{"formula": "CuHg2GaS4", "sg": "I-4", "xc": "DFT (PBEsol)", "C44 [GPa]": 34.19, "Γ-point frequency of the computational cell's topmost phonon branch [cm-1]": 337.5, "Poisson's ratio νH in the Hill approximation": 0.349, "speed of sound (longitudinal, polycrystalline) [km s⁻¹]": 4.038, "speed of sound (shear waves, polycrystal) [km s⁻¹]": 1.946, "Debye temperature (elastic) [K]": 234.2}
{"formula": "ordered Mg0.5Cd0.25Zn0.25Se", "sg": "P-4m2", "xc": "MACE-MPA-0 (machine-learned potential)", "C44 [GPa]": 25.01, "Poisson's ratio νH in the Hill approximation": 0.329, "speed of sound (longitudinal, polycrystalline) [km s⁻¹]": 4.098, "speed of sound (shear waves, polycrystal) [km s⁻¹]": 2.067, "Debye temperature (elastic) [K]": 230.1}
{"formula": "NaFeI4", "sg": "I-4", "xc": "MACE-MPA-0 (machine-learned potential)", "remark": "not the ground state; doubtful: it relaxed to a cell whose proportions differ from the given one's by over 8%", "C44 [GPa]": 3.61, "Poisson's ratio νH in the Hill approximation": 0.277, "speed of sound (longitudinal, polycrystalline) [km s⁻¹]": 1.645, "speed of sound (shear waves, polycrystal) [km s⁻¹]": 0.914, "Debye temperature (elastic) [K]": 83.42}
{"formula": "ZrNbP", "sg": "I4/mmm", "xc": "HSE06 hybrid DFT", "C44 [GPa]": 90.50, "Poisson's ratio νH in the Hill approximation": 0.333}
{"formula": "ordered Cd0.75Zn0.25S0.75Se0.25", "sg": "R3m", "xc": "Stillinger-Weber (force field)", "C44 [GPa]": 36.62, "Poisson's ratio νH in the Hill approximation": 0.253, "speed of sound (longitudinal, polycrystalline) [km s⁻¹]": 4.845, "speed of sound (shear waves, polycrystal) [km s⁻¹]": 2.787, "Debye temperature (elastic) [K]": 318.4}
{"formula": "Cs2NaIrCl6", "sg": "P-3m1", "xc": "PET-OMAD-S (machine-learned potential)", "C44 [GPa]": 1.92, "Poisson's ratio νH in the Hill approximation": 0.272, "speed of sound (longitudinal, polycrystalline) [km s⁻¹]": 1.937, "speed of sound (shear waves, polycrystal) [km s⁻¹]": 1.084, "Debye temperature (elastic) [K]": 116.0}
{"formula": "CoPdAs", "sg": "F-43m", "xc": "DFT (PBEsol)", "C44 [GPa]": 45.77, "Poisson's ratio νH in the Hill approximation": 0.452}
{"formula": "CaLa2Zn3", "sg": "P4/mmm", "xc": "SevenNet-0 (machine-learned potential)", "C44 [GPa]": 17.62, "Poisson's ratio νH in the Hill approximation": 0.331, "speed of sound (longitudinal, polycrystalline) [km s⁻¹]": 3.445, "speed of sound (shear waves, polycrystal) [km s⁻¹]": 1.732, "Debye temperature (elastic) [K]": 194.8}
{"formula": "NaIrS2", "sg": "R-3m", "xc": "MACE-MPA-0+D3(BJ) (machine-learned potential)", "C44 [GPa]": 35.69, "Poisson's ratio νH in the Hill approximation": 0.262, "speed of sound (longitudinal, polycrystalline) [km s⁻¹]": 4.519, "speed of sound (shear waves, polycrystal) [km s⁻¹]": 2.564, "Debye temperature (elastic) [K]": 330.0}
{"formula": "NbPd2Al3", "sg": "P4/mmm", "xc": "PET-OMAD-S (machine-learned potential)", "C44 [GPa]": 93.78, "Poisson's ratio νH in the Hill approximation": 0.345, "speed of sound (longitudinal, polycrystalline) [km s⁻¹]": 5.529, "speed of sound (shear waves, polycrystal) [km s⁻¹]": 2.687, "Debye temperature (elastic) [K]": 365.6}
{"formula": "Cd5S3SeTe", "sg": "R3m", "xc": "MACE-MPA-0 (machine-learned potential)", "C44 [GPa]": 12.01, "Poisson's ratio νH in the Hill approximation": 0.358, "speed of sound (longitudinal, polycrystalline) [km s⁻¹]": 3.526, "speed of sound (shear waves, polycrystal) [km s⁻¹]": 1.659, "Debye temperature (elastic) [K]": 180.9}
{"formula": "ordered SnS0.75Se0.25", "sg": "P4/mmm", "xc": "DFT (PBEsol)", "C44 [GPa]": 18.64, "Poisson's ratio νH in the Hill approximation": 0.270, "speed of sound (longitudinal, polycrystalline) [km s⁻¹]": 4.325, "speed of sound (shear waves, polycrystal) [km s⁻¹]": 2.428, "Debye temperature (elastic) [K]": 277.8}
{"formula": "NbRu2Mo5", "sg": "I4/mmm", "xc": "PET-OMAD-S (machine-learned potential)", "C44 [GPa]": 80.77, "Poisson's ratio νH in the Hill approximation": 0.367, "speed of sound (longitudinal, polycrystalline) [km s⁻¹]": 5.814, "speed of sound (shear waves, polycrystal) [km s⁻¹]": 2.665, "Debye temperature (elastic) [K]": 361.5}
{"formula": "CsTiO6Br", "sg": "P312", "xc": "MACE-MPA-0 (machine-learned potential)", "C44 [GPa]": 1.07, "Poisson's ratio νH in the Hill approximation": 0.399, "speed of sound (longitudinal, polycrystalline) [km s⁻¹]": 3.473, "speed of sound (shear waves, polycrystal) [km s⁻¹]": 1.427, "Debye temperature (elastic) [K]": 185.1}
{"formula": "CuHg2BSe4", "sg": "I-4", "xc": "DFT (PBEsol)", "C44 [GPa]": 33.29, "Poisson's ratio νH in the Hill approximation": 0.343, "speed of sound (longitudinal, polycrystalline) [km s⁻¹]": 3.683, "speed of sound (shear waves, polycrystal) [km s⁻¹]": 1.799, "Debye temperature (elastic) [K]": 215.0}
{"formula": "Sc2AgAl", "sg": "P4/mmm", "xc": "PET-OMat-S (machine-learned potential)", "C44 [GPa]": 64.41, "Poisson's ratio νH in the Hill approximation": 0.299, "speed of sound (longitudinal, polycrystalline) [km s⁻¹]": 5.159, "speed of sound (shear waves, polycrystal) [km s⁻¹]": 2.763, "Debye temperature (elastic) [K]": 339.2}